DFT results

GeIrS (space group P2₁/c) / r2SCAN meta-GGA / principal component of the electric field gradient at the iridium site 17.0 ×10²¹ V/m² / Ir-site field-gradient asymmetry parameter 0.27
PtCuAu (space group Cmcm), 197Au Mössbauer spectrum / r2SCAN meta-GGA / Mössbauer quadrupole splitting of gold 0.91 mm/s / principal component of the electric field gradient at the gold site 8.00 ×10²¹ V/m² / Au-site field-gradient asymmetry parameter 0.66
Ra2OsO5(OH) (space group Cm), 189Os Mössbauer spectrum / r2SCAN meta-GGA / eQV_zz(Os) 17.54 mm/s / principal component of the electric field gradient at the osmium site 24.6 ×10²¹ V/m² / Os-site field-gradient asymmetry parameter 0.88
Nd₄Os₆O₁₉ (space group I23) / r2SCAN meta-GGA / principal component of the electric field gradient at the osmium site -20.9 ×10²¹ V/m² / Os-site field-gradient asymmetry parameter 0.88 / magnitude of the Os quadrupole coupling constant 436 MHz / highest nuclear quadrupole resonance frequency of osmium 244 MHz
germanium(II) sulfide (GeS) (space group P6₃mc) / r2SCAN+rVV10 / u_rms of Ge along c at 298 K 0.166 angstrom / r.m.s. amplitude of thermal vibration of Ge transverse to the c-axis at T = 298 K 0.129 angstrom / u_rms of S along c at 298 K 0.197 angstrom / r.m.s. amplitude of thermal vibration of S transverse to the c-axis at T = 298 K 0.108 angstrom
Ag2PbAuBr8 (space group P2/m), 197Au Mössbauer spectrum / r2SCAN+rVV10 / Mössbauer quadrupole splitting of gold -1.68 mm/s / principal component of the electric field gradient at the gold site -15.6 ×10²¹ V/m² / Au-site field-gradient asymmetry parameter 0.31
cobalt cyanamide (CoCN₂) (space group P6₃/mmc) / r2SCAN meta-GGA / antiferromagnetic-to-paramagnetic transition temperature 244 K / paramagnetic Curie temperature θp -178 K / bandwidth of spin-wave excitations 89 meV / smallest spin wave velocity 9.2 km s⁻¹
Y₂Zr₃Ga₄ (space group P2₁/c) / r2SCAN meta-GGA / TC 180 K / mean-field critical temperature 269 K / paramagnetic Curie temperature θp 239 K / spin wave stiffness parameter Dsw 591 meV Å² / exchange stiffness constant Aex 2.7 pJ/m
SbAsTeSe2 (space group R3m), Sn on Sb's site / HSE06 hybrid DFT / transition level ε(−/+) measured from the VBM 0.16 eV / transition level ε(−/+) measured down from the CBM 0.33 eV
Ba5PdAu (space group C2/c), 197Au Mössbauer spectrum / r2SCAN meta-GGA / Mössbauer quadrupole splitting of gold -3.21 mm/s / principal component of the electric field gradient at the gold site -30.0 ×10²¹ V/m² / Au-site field-gradient asymmetry parameter 0.23
Ni₂Pt₃ (space group R3̄m) / r2SCAN + SOC / Ni orbital magnetic moment (spin quantization axis along c) 0.045 Bohr magnetons / orbital contribution to the Ni magnetic moment with spins oriented along the a axis 0.014 Bohr magnetons
K₄HgBr₆ (space group P4/mnc) / r2SCAN+rVV10 / principal component of the electric field gradient at the mercury site -36.9 ×10²¹ V/m² / Hg-site field-gradient asymmetry parameter 0.00
TiSe₅ (space group Cmcm), p-type conduction / r2SCAN + SOC (remark: The undoped crystal's own electrons and holes change the coefficient by 10 μV/K or more up to 10¹⁹ per cm³ at 300 K, up to 10¹⁹ at 600 K and up to 10²⁰ at 900 K, and the second set's often at heavier doping and lower temperature too. Those values, of which some even have their sign reversed, hang on the gap, and on giving electrons and holes the same relaxation time. r2SCAN usually makes a gap too narrow) / Seebeck coefficient at 900 K and a carrier concentration of 1e+18 cm⁻³ 0 uV/K
Sr₅P₂ (space group C2/c) / r2SCAN+rVV10 / principal component of the electric field gradient at the phosphorus site -2.27 ×10²¹ V/m² / P-site field-gradient asymmetry parameter 0.43
NbIrB3 (space group Cmcm), 193Ir Mössbauer spectrum / r2SCAN meta-GGA / Mössbauer quadrupole splitting of iridium -1.79 mm/s / principal component of the electric field gradient at the iridium site -11.1 ×10²¹ V/m² / Ir-site field-gradient asymmetry parameter 0.51
Lu4Os7Ge6 (space group Im-3m), 189Os Mössbauer spectrum / r2SCAN meta-GGA / average Mössbauer isomer shift with respect to the iridium-189 source 0.07 mm/s